## silver orthophosphate (Ag3PO4) (R3c, No. 161), neutral silver vacancy (V_Ag), 32-atom simulation cell, with respect to the elemental phases
DFT-LDA results
remark: doubtful: it includes the strain energy of another functional's geometry
defect formation enthalpy ΔH_f: 0.56 eV

## In6AlSb7 (P1, No. 1), neutral indium vacancy (V_In) (site 2 of 6), 28-atom simulation cell, with respect to the elemental phases
OFR2 results
remark: doubtful: it includes the strain energy of another functional's geometry
defect formation enthalpy ΔH_f: 2.72 eV

## ScZr2ZnN (P4/mmm), neutral O interstitial, 30-atom cell, from the pure elements
GGA-PBEsol results
defect formation enthalpy ΔH_f: -4.29 eV

## In5Al3N8 (Pm, No. 6), neutral indium vacancy (V_In) (site 1 of 4), 32-atom simulation cell, with respect to the elemental phases
r2SCAN+D4 results
remark: doubtful: it includes the strain energy of another functional's geometry
defect formation enthalpy ΔH_f: 6.23 eV

## Sr2CaPbTe4 (P2/m, No. 10), neutral tellurium vacancy (V_Te) (next to 1 Ca, 2 Pb and 3 Sr), 32-atom simulation cell, with respect to the elemental phases
r²SCAN results
defect formation enthalpy ΔH_f: 3.54 eV

## MgCdHg6S8 (P-42m, No. 111), neutral antisite sulfur on the mercury sublattice (S_Hg) (site 2 of 3), 32-atom simulation cell, with respect to the elemental phases
r²SCAN results
defect formation enthalpy ΔH_f: 2.07 eV

## BaPdSn3 (I4mm, No. 107), neutral antisite palladium on the tin sublattice (Pd_Sn) (8-fold site), 25-atom simulation cell, with respect to the elemental phases
PET-MAD-S 1.6 (machine-learned potential) results
defect formation enthalpy ΔH_f: 0.39 eV

## KEuSiS4 (P21/m, No. 11), neutral silicon vacancy (V_Si), 28-atom simulation cell, with respect to the elemental phases
HSE results
remark: doubtful: it includes the strain energy of another functional's geometry
defect formation enthalpy ΔH_f: 3.62 eV

## Rb2ThCl2I4 (C2/m, No. 12), neutral rubidium vacancy (V_Rb), 36-atom simulation cell, with respect to the elemental phases
r²SCAN results
defect formation enthalpy ΔH_f: 4.71 eV

## Y2TiPd9 (P4/mmm, No. 123), neutral antisite palladium on the yttrium sublattice (Pd_Y), 24-atom simulation cell, with respect to the elemental phases
MS-PBEl results
remark: doubtful: it includes the strain energy of another functional's geometry
defect formation enthalpy ΔH_f: 3.66 eV

## Ga6AlAs5Sb2 (I-4m2, No. 119), neutral arsenic vacancy (V_As) (site 3 of 3), 28-atom simulation cell, with respect to the elemental phases
r²SCAN results
defect formation enthalpy ΔH_f: 3.31 eV

## Nb2CrIr9 (P4/mmm, No. 123), neutral iridium vacancy (V_Ir) (site 4 of 4), 48-atom simulation cell, with respect to the elemental phases
r²SCAN results
defect formation enthalpy ΔH_f: 3.01 eV

## Y2Pd4Ga3Ge (P-4m2, No. 115), neutral antisite palladium on the gallium sublattice (Pd_Ga) (4-fold site), 30-atom simulation cell, with respect to the elemental phases
GGA-PBEsol results
defect formation enthalpy ΔH_f: 0.52 eV

## Rh2Ga5 (P-1, No. 2), neutral gallium vacancy (V_Ga) (9-fold site), 28-atom host supercell, Rh-rich regime
mBEEF results
remark: doubtful: it includes the strain energy of another functional's geometry
defect formation enthalpy ΔH_f: 1.11 eV

## GaAl3P2As2 (Cmm2, No. 35), neutral phosphorus vacancy (V_P), 32-atom simulation cell, with respect to the elemental phases
WC results
remark: doubtful: it includes the strain energy of another functional's geometry
defect formation enthalpy ΔH_f: 3.94 eV

## TaPd6Al (P4/mmm), neutral O interstitial, 32-atom cell, from the pure elements
r²SCAN results
defect formation enthalpy ΔH_f: -0.21 eV

## SiBi3O7 (P63, No. 173), neutral oxygen vacancy (V_O) (3-fold site), 44-atom simulation cell, with respect to the elemental phases
r²SCAN results
defect formation enthalpy ΔH_f: -0.43 eV

## In3NPSb (Cm), neutral Sb-on-P antisite (site 2 of 2), 36-atom cell, from the pure elements
HSE results
remark: doubtful: it includes the strain energy of another functional's geometry
defect formation enthalpy ΔH_f: 0.85 eV

## ScInN2 (Pmmm, No. 47), neutral nitrogen vacancy (V_N) (next to 6 In), 24-atom simulation cell, with respect to the elemental phases
HSE results
remark: doubtful: it includes the strain energy of another functional's geometry
defect formation enthalpy ΔH_f: 2.13 eV

## PtSeTe (P-3m1, No. 164), neutral tellurium self-interstitial (Te_i), 24-atom simulation cell, with respect to the elemental phases
r2SCAN+D3(BJ) results
defect formation enthalpy ΔH_f: 2.81 eV

## Tl2WCl4Br2 (C2/m, No. 12), neutral thallium vacancy (V_Tl), 36-atom simulation cell, with respect to the elemental phases
HSE results
remark: doubtful: it includes the strain energy of another functional's geometry
defect formation enthalpy ΔH_f: 0.09 eV

## InGa5AlSb7 (Cm, No. 8), neutral aluminum self-interstitial (Al_i), 42-atom simulation cell, with respect to the elemental phases
r2SCAN+SOC results
remark: doubtful: it includes the strain energy of another functional's geometry
defect formation enthalpy ΔH_f: 1.88 eV

## Sr2PdNi3Sn4 (P-4m2, No. 115), neutral tin self-interstitial (Sn_i), 30-atom simulation cell, with respect to the elemental phases
r2SCAN+rVV10 results
remark: doubtful: it includes the strain energy of another functional's geometry
defect formation enthalpy ΔH_f: 1.53 eV

## ScHf3Zn8 (P3m1, No. 156), neutral zinc vacancy (V_Zn) (site 4 of 4), 36-atom simulation cell, with respect to the elemental phases
GGA-PBEsol results
defect formation enthalpy ΔH_f: 1.94 eV

## Cs2Li2ThSe4 (C2/m), neutral Se vacancy (3-fold site), 27-atom cell, from the pure elements
MS1 results
remark: doubtful: it includes the strain energy of another functional's geometry
defect formation enthalpy ΔH_f: 4.79 eV

## YCu4P2 (P42/mnm, No. 136), neutral yttrium vacancy (V_Y), 28-atom simulation cell, with respect to the elemental phases
HSE results
remark: doubtful: it includes the strain energy of another functional's geometry
defect formation enthalpy ΔH_f: 3.76 eV

## USbTe (P4/nmm, No. 129), neutral antisite antimony on the tellurium sublattice (Sb_Te), 24-atom simulation cell, with respect to the elemental phases
optPBE-vdW results
remark: doubtful: it includes the strain energy of another functional's geometry
defect formation enthalpy ΔH_f: 0.91 eV

## Sc2GaAlN4 (I-4, No. 82), neutral nitrogen self-interstitial (N_i), 32-atom simulation cell, with respect to the elemental phases
r2SCAN+D3(BJ) results
remark: doubtful: it includes the strain energy of another functional's geometry
defect formation enthalpy ΔH_f: 2.48 eV

## Ga8Te3Se5 (Cm), neutral Cu interstitial, 32-atom cell, from the pure elements
rVV10 results
defect formation enthalpy ΔH_f: 1.48 eV

## LaAgOSe (P4/nmm), neutral He interstitial, 32-atom cell, from the pure elements
r2SCAN+D3(BJ) results
defect formation enthalpy ΔH_f: 1.02 eV

## NbPdGe (P-62m, No. 189), neutral niobium vacancy (V_Nb), 27-atom simulation cell, with respect to the elemental phases
SevenNet-l3i5 (machine-learned potential) results
defect formation enthalpy ΔH_f: 0.55 eV

## In2Ga3AsSb4 (Cm, No. 8), neutral antisite gallium on the indium sublattice (Ga_In) (next to 3 As and 1 Sb), 30-atom simulation cell, with respect to the elemental phases
r²SCAN results
defect formation enthalpy ΔH_f: 0.13 eV